DFT results

CuZn2AlSe4 (copper zinc aluminum selenide) (space group I-42m) by HSE06 => ε_inf 6.21, index of refraction (n) 2.49, Δn 0.003, below-gap reflectance 0.183, αe 26.9 Å³ per formula unit
Y4Al2O9 (space group P21/c) by r2SCAN => pressure coefficient of the highest-frequency mode 5.5 cm-1/GPa, −d ln ω_max/d ln V 0.78, minimum mode Grüneisen parameter γ_min (ω ≥ 50 cm-1) -1.4, volumetric elastic modulus 129 GPa
CaNi3(CO3)4 (space group R32) by r2SCAN+U => single-axis rms displacement u_rms (Ca, 298 K) 0.092 Å, single-axis rms displacement u_rms (Ni, 298 K) 0.076 Å, single-axis rms displacement u_rms (C, 298 K) 0.079 Å, single-axis rms displacement u_rms (O, 298 K) 0.104 Å
LiInMo2O8 (lithium indium molybdenum oxide) (space group C2/c) by HSE06 => ε_inf 4.35, index of refraction (n) 2.09, Δn 0.114, below-gap reflectance 0.124, αe 17.3 Å³ per formula unit